Calculated properties

monolayer AlOCl stacked on monolayer WSTe by r²SCAN+rVV10 with HSE06 band edges (remark: this method failed a lab check: barrier for holes) => hole barrier from the lower sheet into the upper 4.34 eV
monolayer WSeS stacked on monolayer SnSe2 by r²SCAN+rVV10 with HSE06 band edges (remark: this method failed a lab check: barrier for holes) => hole barrier from the lower sheet into the upper -0.596 eV
monolayer MoSSe stacked on monolayer WTe2 by r²SCAN+rVV10 with HSE06 band edges (remark: this method failed a lab check: barrier for holes) => hole barrier from the lower sheet into the upper 0.852 eV
monolayer GaGeTe stacked on monolayer HfS2 by r²SCAN+rVV10 with HSE06 band edges (remark: this method failed a lab check: barrier for holes) => hole barrier from the lower sheet into the upper -1.45 eV
monolayer SiH stacked on monolayer MoSe2 by r²SCAN+rVV10 with HSE06 band edges (remark: this method failed a lab check: barrier for holes) => hole barrier from the lower sheet into the upper -0.0601 eV
ZrS3 on In2Se3-tet by r²SCAN+rVV10 with HSE06 band edges (remark: this method failed a lab check: barrier for holes) => hole barrier from the lower sheet into the upper 1.11 eV
monolayer CdCl2 stacked on monolayer WSSe by r²SCAN+rVV10 with HSE06 band edges (remark: this method failed a lab check: barrier for holes) => hole barrier from the lower sheet into the upper 3.72 eV
monolayer BiOCl stacked on monolayer HfNI by r²SCAN+rVV10 with HSE06 band edges (remark: this method failed a lab check: barrier for holes) => hole barrier from the lower sheet into the upper 2.99 eV
monolayer HfSSe stacked on monolayer PdSe2 by r²SCAN+rVV10 with HSE06 band edges (remark: this method failed a lab check: barrier for holes) => hole barrier from the lower sheet into the upper 0.198 eV
monolayer GeH stacked on monolayer HfSSe by r²SCAN+rVV10 with HSE06 band edges (remark: unreliable, as it has next to no gap; this method failed a lab check: barrier for holes) => hole barrier from the lower sheet into the upper -1.09 eV
monolayer GeSe stacked on monolayer HfNBr by r²SCAN+rVV10 with HSE06 band edges (remark: this method failed a lab check: barrier for holes) => hole barrier from the lower sheet into the upper -2.04 eV
monolayer PtSTe stacked on monolayer GeS by r²SCAN+rVV10 with HSE06 band edges (remark: this method failed a lab check: barrier for holes) => hole barrier from the lower sheet into the upper -0.479 eV
monolayer Bi2Te2Se stacked on monolayer HfSSe by r²SCAN+rVV10 with HSE06 band edges (remark: this method failed a lab check: barrier for holes) => hole barrier from the lower sheet into the upper -0.498 eV
monolayer ZrS3 stacked on monolayer MgAl2S4 by r²SCAN+rVV10 with HSE06 band edges (remark: this method failed a lab check: barrier for holes) => hole barrier from the lower sheet into the upper 0.698 eV
CdI2 on HfSeS by r²SCAN+rVV10 with HSE06 band edges (remark: this method failed a lab check: barrier for holes) => hole barrier from the lower sheet into the upper 0.526 eV
monolayer SnS2 stacked on monolayer WSi2N4 by r²SCAN+rVV10 with HSE06 band edges (remark: this method failed a lab check: barrier for holes) => hole barrier from the lower sheet into the upper 1.69 eV